Simulation summary

trigonal Sr2SiO4 in P-3m1, No. 164 was studied in r2SCAN, where its volume equals 14.8 Å³/atom. Within r2SCAN+rVV10, rhombohedral W2Be10C7 in R3m, No. 160 is found to have a volume of 7.4 Å³/atom. Within optB86b-vdW, triclinic Tl2AgAuS2 in P-1, No. 2 is found to have a density of 8.41 g/cm³ and an energy above competing phases of 25 meV/atom. orthorhombic TaCl4 in Immm, No. 71 was studied in PBE, where its density equals 3.40 g/cm³, its energy above competing phases equals 17 meV/atom and its cohesive energy equals 4.13 eV/atom. Experiment gives TaCl4 (phase not stated) a density of 4.35 g/cm³. Within r2SCAN, tetragonal Cd4BeSe5 in I-4, No. 82 is found to have an electronic permittivity by r2SCAN of 6.38. Within r2SCAN, tetragonal NaMn2As2 in I4/mmm, No. 139 is found to have a formation energy of -0.55 eV/atom. tetragonal Ba3FeTe4Br in I4/mcm, No. 140 was studied in PBE, where its largest atomic moment equals 3.33 μB, its magnetisation equals 0.00 T and its lead of parallel spins over the best other order equals -55 meV per magnetic atom. Within r2SCAN, tetragonal Tl2TeBr6 in I4/m, No. 87 is found to have a magnetic moment of 0.00 μB/atom.